crystal & symmetry & case & theory & result \\
\hline
TaSn2S6 (tantalum tin sulfide) & P-3m1, no. 164 & - & PBE & DOS near EF (about ±0.2 eV) 0.239 states/eV per atom \\
MgCdZn4O6 & P2/m & +0.8% biaxial strain in the (001) plane & HSE06@PBE & calculated lowest direct bandgap 2.660 eV \\